Calculated properties

r2SCAN run on CoMn8 (I4/mmm, No. 139) finished: worst-axis ρ0λ = 13.9 ×10⁻¹⁶ Ω m²
r2SCAN run on AgPdCa2 (P21/m, No. 11) finished: worst-axis ρ0λ = 21.8 ×10⁻¹⁶ Ω m²
r2SCAN run on Y3PtGa3Ge2 (P-62m) finished: worst-axis ρ0λ = 23.2 ×10⁻¹⁶ Ω m²
r2SCAN run on AgPtPd (P3m1, No. 156) finished: worst-axis ρ0λ = 11.5 ×10⁻¹⁶ Ω m²
r2SCAN run on ZnNi2MnN (P4/mmm, No. 123) finished: worst-axis ρ0λ = 19.6 ×10⁻¹⁶ Ω m²
r2SCAN run on GaTi4GeN2 (P-6m2, No. 187) finished: worst-axis ρ0λ = 20.9 ×10⁻¹⁶ Ω m²
r2SCAN run on Ca3CuGa3Ge2 (P-62m) finished: worst-axis ρ0λ = 36.5 ×10⁻¹⁶ Ω m²
r2SCAN run on ZnAu6Pd (I4/mmm, No. 139) finished: worst-axis ρ0λ = 10.2 ×10⁻¹⁶ Ω m²
r2SCAN run on SnAu3Sr2 (Pmm2, No. 25) finished: worst-axis ρ0λ = 24.3 ×10⁻¹⁶ Ω m²
r2SCAN run on In3Ir2Sr (Cmcm, No. 63) finished: worst-axis ρ0λ = 31.6 ×10⁻¹⁶ Ω m²
r2SCAN run on Sn4InIr3Sr2 (P-4m2, No. 115) finished: worst-axis ρ0λ = 34.7 ×10⁻¹⁶ Ω m²
r2SCAN run on Sn3Mg2La2 (C2/m, No. 12) finished: worst-axis ρ0λ = 60.0 ×10⁻¹⁶ Ω m²
r2SCAN run on SnZn2Sr2Si (P-6m2, No. 187) finished: worst-axis ρ0λ = 207 ×10⁻¹⁶ Ω m²
r²SCAN+rVV10 run on Zn3CaSb3 (P63/m, No. 176) finished: worst-axis ρ0λ = 51.0 ×10⁻¹⁶ Ω m²
r2SCAN run on NiScSi2 (Cmcm, No. 63) finished: worst-axis ρ0λ = 21.8 ×10⁻¹⁶ Ω m²
r2SCAN run on CuNiLa3 (C2/m, No. 12) finished: worst-axis ρ0λ = 30.3 ×10⁻¹⁶ Ω m², current spin polarization = 11 %
r2SCAN run on Co6MoW (Pmm2, No. 25) finished: worst-axis ρ0λ = 20.6 ×10⁻¹⁶ Ω m²
r2SCAN run on Pt5Ni5Fe2 (C2/m, No. 12) finished: worst-axis ρ0λ = 13.6 ×10⁻¹⁶ Ω m², current spin polarization = 55 %
r2SCAN run on Pd3NiTiZr2As4 (Pm, No. 6) finished: worst-axis ρ0λ = 285 ×10⁻¹⁶ Ω m²
r2SCAN run on IrCaBO5 (P-1, No. 2) finished: worst-axis ρ0λ = 277 ×10⁻¹⁶ Ω m²
r2SCAN run on ZnRh5 (P4/mmm, No. 123) finished: worst-axis ρ0λ = 8.38 ×10⁻¹⁶ Ω m²
r2SCAN run on Sn4Zn3MgCa2 (P-4m2, No. 115) finished: worst-axis ρ0λ = 144 ×10⁻¹⁶ Ω m²
r2SCAN run on IrNi3Ca2P4 (P-4m2, No. 115) finished: worst-axis ρ0λ = 28.0 ×10⁻¹⁶ Ω m²
r2SCAN run on Ba2Rh3InSn4 (P-4m2) finished: worst-axis ρ0λ = 38.3 ×10⁻¹⁶ Ω m²
r2SCAN run on Ti2MnNiRh2Al2 (P-4m2) finished: worst-axis ρ0λ = 21.3 ×10⁻¹⁶ Ω m², current spin polarization = 11 %
r2SCAN run on In2AuPd9 (P4/mmm, No. 123) finished: worst-axis ρ0λ = 14.0 ×10⁻¹⁶ Ω m²
r2SCAN run on Al8Ga2Pd3 (Cmmm, No. 65) finished: worst-axis ρ0λ = 29.6 ×10⁻¹⁶ Ω m²
r²SCAN+rVV10 run on Rh2PdTe6 (P-31m, No. 162) finished: worst-axis ρ0λ = 23.3 ×10⁻¹⁶ Ω m²
r2SCAN run on Ga2Ni5La (Immm, No. 71) finished: worst-axis ρ0λ = 19.0 ×10⁻¹⁶ Ω m²
r²SCAN+U run on Ti2PuBaO6 (P4/mmm, No. 123) finished: worst-axis ρ0λ = 32.2 ×10⁻¹⁶ Ω m², current spin polarization = 100 %
r2SCAN run on Ga2Ni3Sr (P6/mmm, No. 191) finished: worst-axis ρ0λ = 50.9 ×10⁻¹⁶ Ω m²
r2SCAN run on CuMnMg14 (P-6m2, No. 187) finished: worst-axis ρ0λ = 16.3 ×10⁻¹⁶ Ω m², current spin polarization = 26 %